Calculated properties

| Formula | Symmetry | Method | Result |
|---|---|---|---|
| tetragonal Ti3Mn4Al | P4/mmm | r2SCAN | nearest neighbours (Ti–Mn) 2.63 Å; nearest neighbours (Mn–Al) 2.66 Å |
| tetragonal MnNi6In | P4/mmm | r2SCAN | nearest neighbours (Mn–Ni) 2.50 Å; nearest neighbours (Ni–Ni) 2.50 Å; nearest neighbours (Ni–In) 2.57 Å |
| PbHfBr6 | C2/m | r2SCAN+rVV10 | nearest neighbours (Hf–Br) 2.59 Å; nearest neighbours (Pb–Br) 3.00 Å |
| C18H12CrF6 | P-1 | r2SCAN+rVV10 | nearest neighbours (C–H) 1.08 Å; nearest neighbours (C–F) 1.33 Å; nearest neighbours (Cr–C) 2.13 Å |
| hexagonal Mg3Pd2AgIn3 | P-62m | r2SCAN | nearest neighbours (Pd–In) 2.76 Å; nearest neighbours (Ag–In) 2.85 Å; nearest neighbours (Mg–Pd) 2.93 Å |
| rhombohedral KNpPo2 | R-3m | r2SCAN+rVV10 | nearest neighbours (Np–Po) 3.26 Å; nearest neighbours (K–Po) 3.56 Å |
| SrRh2SnSb | P4/nmm | r2SCAN | nearest neighbours (Rh–Sb) 2.63 Å; nearest neighbours (Rh–Sn) 2.65 Å; nearest neighbours (Sr–Rh) 3.47 Å |
| UBiSb | P4/nmm | r2SCAN+rVV10 | nearest neighbours (Bi–Bi) 3.12 Å; nearest neighbours (U–Sb) 3.15 Å |
| monoclinic Gd3VO5(OH)3 | P2_1/m | r2SCAN+U | nearest neighbours (O–H) 0.96 Å; nearest neighbours (V–O) 1.70 Å; nearest neighbours (Gd–O) 2.26 Å |
| cubic ScIrCuAl | F-43m | r2SCAN | nearest neighbours (Ir–Al) 2.69 Å; nearest neighbours (Sc–Cu) 2.69 Å |
| tetragonal Ti4WCo5 | P4/mmm | r2SCAN | nearest neighbours (Ti–Co) 2.57 Å; nearest neighbours (W–Co) 2.59 Å |
| monoclinic Tl2LaYS4 | P2/m | r2SCAN+rVV10 | nearest neighbours (Y–S) 2.76 Å; nearest neighbours (La–S) 2.87 Å; nearest neighbours (Tl–S) 3.19 Å |
| monoclinic GdCuI | C2/m | r2SCAN+rVV10 | nearest neighbours (Cu–Cu) 2.37 Å; nearest neighbours (Gd–Cu) 2.89 Å; nearest neighbours (Gd–I) 3.18 Å |
| trigonal Ba3InZr2O9 | P-3m1 | r2SCAN | nearest neighbours (Zr–O) 2.07 Å; nearest neighbours (In–O) 2.15 Å; nearest neighbours (Ba–O) 2.97 Å |
| Zr5VAu2 | P-4m2 | r2SCAN | nearest neighbours (Zr–Zr) 2.67 Å; nearest neighbours (Zr–V) 2.73 Å; nearest neighbours (Zr–Au) 3.01 Å |
| tetragonal Hf10FeSb5 | I422 | r2SCAN | nearest neighbours (Fe–Sb) 2.78 Å; nearest neighbours (Hf–Hf) 2.78 Å; nearest neighbours (Hf–Fe) 2.84 Å; nearest neighbours (Hf–Sb) 2.90 Å |
| monoclinic Fr2(NH3)H2 | Cm | r2SCAN | nearest neighbours (N–H) 1.02 Å; nearest neighbours (H–H) 1.90 Å; nearest neighbours (Fr–H) 3.13 Å |
| monoclinic RuAu3Zn6 | P2_1/m | r2SCAN | nearest neighbours (Zn–Zn) 2.60 Å; nearest neighbours (Ru–Zn) 2.63 Å; nearest neighbours (Au–Zn) 2.65 Å |
| Sm3Tl5 | Cmcm | r2SCAN | nearest neighbours (Sm–Tl) 3.13 Å; nearest neighbours (Tl–Tl) 3.13 Å |
| tetragonal RbK2VO4 | I-42m | r2SCAN | nearest neighbours (V–O) 1.72 Å; nearest neighbours (K–O) 2.59 Å; nearest neighbours (Rb–O) 3.05 Å |
| rhombohedral Rb3AuS2 | R-3c | r2SCAN+rVV10 | nearest neighbours (Au–S) 2.31 Å; nearest neighbours (Rb–S) 3.33 Å |
| monoclinic Ti2Pd8Zn | C2/m | r2SCAN | nearest neighbours (Ti–Pd) 2.60 Å; nearest neighbours (Pd–Zn) 2.64 Å |
| C15 TaCo2 | Fd-3m | r2SCAN | nearest neighbours (Co–Co) 2.39 Å; nearest neighbours (Ta–Co) 2.80 Å |
| Ni4Zn3In | R-3m | r2SCAN | nearest neighbours (Ni–Zn) 2.43 Å; nearest neighbours (Ni–In) 2.57 Å |